Computed values

1. monoclinic Rh2PtK2O6 (C2/m, monoclinic): HSE06 hybrid DFT calculated smallest direct gap 3.41 eV, calculated Eg (with SOC) 3.20 eV, calculated minimum vertical band gap in the presence of SOC 3.42 eV
2. HfZr2Ni4Bi4 (I-42m): HSE06 hybrid DFT calculated smallest direct gap 1.24 eV, calculated Eg (with SOC) 0.53 eV, calculated minimum vertical band gap in the presence of SOC 1.01 eV
3. Cs2Fe(SO4)2·6H2O (P21/c): HSE06 hybrid DFT calculated smallest direct gap 4.31 eV
4. Ac2FeInO6 (C2/m): HSE06 hybrid DFT calculated smallest direct gap 3.45 eV, calculated Eg (with SOC) 3.44 eV
5. rhombohedral Ca2PBr (R-3m, rhombohedral): HSE06 hybrid DFT calculated smallest direct gap 2.65 eV, calculated Eg (with SOC) 2.28 eV
6. orthorhombic MnCuK2S4 (Fddd, orthorhombic): HSE06 hybrid DFT calculated smallest direct gap 1.10 eV
7. cubic GaRhRuTi (F-43m, cubic): HSE06 hybrid DFT calculated smallest direct gap 0.11 eV, calculated Eg (with SOC) 0.10 eV, calculated minimum vertical band gap in the presence of SOC 0.10 eV
8. orthorhombic PtNa2Te2 (Cmc2_1, orthorhombic): HSE06 hybrid DFT calculated smallest direct gap 2.06 eV, calculated Eg (with SOC) 1.36 eV, calculated minimum vertical band gap in the presence of SOC 1.90 eV
9. rhombohedral Be3YAs3 (R-3, rhombohedral): r2SCAN meta-GGA calculated smallest direct gap 1.18 eV
10. monoclinic InLa2Rb3O6 (C2/m, monoclinic): HSE06 hybrid DFT calculated smallest direct gap 4.22 eV, calculated Eg (with SOC) 4.18 eV
11. trigonal HgLa2I6 (P-31m, trigonal): HSE06 hybrid DFT calculated smallest direct gap 2.77 eV, calculated Eg (with SOC) 2.41 eV, calculated minimum vertical band gap in the presence of SOC 2.73 eV
12. monoclinic LiSiF5 (C2/c, monoclinic): HSE06 hybrid DFT calculated smallest direct gap 10.00 eV, calculated Eg (with SOC) 10.00 eV